At the r2SCAN+rVV10 with HSE06 band edges level, Nb(110)/LiF(001) shows an electron barrier of 4.98 eV.